We ran HSE06 on Ga3In5 (Fmmm) and found that its formation energy is 0.05 eV atom⁻¹.
When CoIrTa (P63/mmc) is calculated with r²SCAN+rVV10, the formation energy is -0.43 eV atom⁻¹.
We ran PBEsol on a Ba-on-Sr substitution in Ga10PdSr2 (I4/mmm) (1 in 4) (remark: doubtful: it relaxed to a cell whose proportions differ from the given one's by over 8%) and found that its average DOS within approximately ±0.4 eV of the Fermi level is 0.286 states/eV per atom.
We ran r2SCAN on a Zn-on-Ni substitution (site 1 of 5) in Fe5Ni7Pt4 (Pmmm) (14.3% Zn) and found that its average DOS within approximately ±0.4 eV of the Fermi level is 0.608 states/eV per atom, its DOS spin polarization near EF is -61.55 %, its net spin magnetisation per cell is 21.96 μ_B and its maximum spin magnetic moment on a single atom is 3.352 μ_B.
When a P-on-S substitution (site 6 of 7) in GeS7Sb4 (P21/m) (1 in 28) is calculated with r2SCAN (remark: doubtful: it includes the strain energy of another functional's geometry), the substitution energy E_sub is 1.70 eV.
We ran r²SCAN+rVV10 on a Ru-on-Cd substitution in stannite CdCu2SiTe4 (1 in 4) (remark: doubtful: the moment doesn't fit the electron count, so bands are partly filled on this k-mesh) and found that its net spin magnetisation per cell is 0.807 μ_B and its maximum spin magnetic moment on a single atom is 0.561 μ_B.
When a Na-on-Si substitution in hexagonal Si2W (1 in 18) is calculated with BEEF-vdW, the computed HOMO-LUMO energy gap ΔEHL is 0.000 eV.
When LaPt4Sc2Y (P4/mmm) is calculated with r2SCAN (remark: doubtful), the energy of mixing ΔE_mix (reference states: YScPt2 and LaScPt2, both in space group P4/mmm) is 16.94 meV per atom.
We ran PBEsol on a neutral H interstitial defect in GeMgYb (Pnma) (24-atom cell, from the pure elements) and found that its defect formation energy is -0.33 eV.
When a neutral Mo vacancy (site 2 of 5) in W3Mo5N4 (Pmm2) (24-atom cell, from the pure elements) is calculated with r2SCAN, the defect formation energy is 1.14 eV.
We ran PBEsol on Au3Hf2 (P4/nmm) and found that its average DOS within approximately ±0.2 eV of the Fermi level is 0.356 states/eV per atom, its Voigt–Reuss–Hill shear modulus is 63.80 GPa, its aggregate Young's modulus Y (VRH) is 170.0 GPa, its elastic stiffness c11 is 206.5 GPa, its elastic stiffness c12 is 162.4 GPa and its elastic stiffness c13 is 127.8 GPa.
We ran HSE06 on wurtzite AsIn (P63mc) and found that its compression modulus is 58 GPa. When AsIn (F-43m) is measured, the bulk modulus is 58 GPa (300 K).
When cubic F6FeZr is calculated with r²SCAN-L, the average DOS within approximately ±0.4 eV of the Fermi level is 0.510 states/eV per atom, the DOS spin polarization near EF is -100 % and the maximum spin magnetic moment on a single atom is 3.706 μ_B.
We ran PBEsol on the (110) IrPtSc2 surface (P4/mmm) (6.8 Å film) and found that its surface energy γ is 1.65 J/m2.
When a neutral B interstitial defect in Mo15Nb (Pm-3m) (32-atom cell, Nb-rich) is calculated with r2SCAN, the defect formation energy is 1.77 eV.
When a (110)-oriented film of AgAuSc (about 7 Å thick, with Cd for the outermost Ag) is calculated with HSE06, the average DOS within approximately ±0.2 eV of the Fermi level is 0.397 states/eV per atom.
When an atomically thin sheet of Te8Ti3V (R-3m) (1 layer) is calculated with HSE06+D3(BJ) (remark: doubtful: it includes the strain energy of another functional's geometry), the formation energy is -0.54 eV atom⁻¹.
When AlCo5Ga4 (P4/mmm) is calculated with PBEsol (remark: without LO-TO splitting), the highest-frequency Γ mode without LO–TO splitting is 369 1/cm.
We ran r²SCAN+rVV10 on In3NiSc4 (P4/mmm) and found that its average DOS within approximately ±0.4 eV of the Fermi level is 0.530 states/eV per atom, its DOS spin polarization near EF is 21.72 % and its maximum spin magnetic moment on a single atom is 0.433 μ_B.
When a vanadium-on-Ti substitution (site 2 of 2) in Bi4CaTi3 (Fmmm) (1 in 12) is calculated with LDA (remark: doubtful: it includes the strain energy of another functional's geometry), the substitution energy E_sub is 1.02 eV.
We ran r2SCAN on neutral Si on the Pt site (5-fold site) in La2Pt3Si4V (P-4m2) (30-atom cell) and found that its average outward breathing displacement of the defect's nearest neighbours is 0.030 Å and its maximum atomic displacement in the host lattice is 0.113 Å.
When an Al-on-Ga substitution (site 3 of 3) in Ga7InSb8 (Fmm2) (7.14% Al) is calculated with r2SCAN, the computed maximum bandgap in the neighbourhood of the Fermi energy is 0.389 eV and the computed HOMO-LUMO energy gap ΔEHL is 0.389 eV.
When a Sb-on-Mg substitution in Mg6O8Ti (Fm-3m) (1 in 24) is calculated with PET-OMat-S+D3(BJ) (machine-learned potential), the substitution energy E_sub is 6.17 eV.
We ran TASK on the (100) surface of CaIrB (C2/m) (7.0 Å film) and found that its average DOS within approximately ±0.2 eV of the Fermi level is 0.450 states/eV per atom.
We ran PBEsol on CoFe4NiSn6 (Immm) and found that its compression modulus is 134 GPa.
When a (001)-oriented film of Cr2W (about 13 Å thick, with Mo for the outermost Cr) is calculated with PBEsol, the average DOS within approximately ±0.2 eV of the Fermi level is 0.786 states/eV per atom.
We ran HSE06 on the (10-11) AgAsO3 surface (R-3) (12.4 Å film) and found that its computed bandgap energy is 2.51 eV.
We ran r2SCAN on a neutral Ba interstitial in Ba8Rh3Ag (R-3m) (24-atom cell) and found that its maximum atomic displacement in the host lattice is 0.776 Å.
We ran MACE-MPA-0 (machine-learned potential) on a neutral vacancy on the Mg sublattice in CdMgSe3Zn (Cm) (36-atom cell, from the pure elements) and found that its defect formation energy is 3.28 eV.
When InPt2SbSr (P21/m) is calculated with PET-OMat-S (machine-learned potential) (remark: without LO-TO splitting), the highest-frequency Γ mode without LO–TO splitting is 175 1/cm.
We ran r2SCAN on a La-on-Y substitution in CoO14S2Te2Y2 (P-1) (1 in 4) and found that its computed maximum bandgap in the neighbourhood of the Fermi energy is 1.746 eV and its computed HOMO-LUMO energy gap ΔEHL is 1.746 eV.
When CoPdRh2Sc4 (R-3m) is calculated with HISS, the average DOS within approximately ±0.2 eV of the Fermi level is 0.480 states/eV per atom.